Computed values

* hydroxylated (0001) surface of hexagonal La2O3 with 10.0 OH groups per nm², reaction MoCl5 → MoCl4* + Cl*, supercell area of 1.20 nm²: ωB97M-V//r2SCAN+rVV10 (remark: r2SCAN+rVV10 missed its lab check on barriers; a higher saddle may lie on the way; a lower path may exist; includes a rearrangement of the surface; other bonds change too; the slab has a lower form; the surface has many forms, and lower ones may exist) activation barrier from the adsorbed state 0.28 eV
* bare Cu(111), reaction C5H7N2* + H2 → IMe + H* at a full inhibitor layer of 1,3-dimethylimidazol-2-ylidene (bound by IMe → C5H7N2* + ½ H2; 3.4 per nm²), 1.48 nm² cell: optB88-vdW//r2SCAN+rVV10 (remark: r2SCAN+rVV10 missed its lab check on layers' densities and losses; a higher saddle may lie on the way) activation barrier from the adsorbed state 1.09 eV, transition-state energy relative to the separated reactants 1.00 eV, largest on-path barrier, referenced to a local minimum along the path 0.84 eV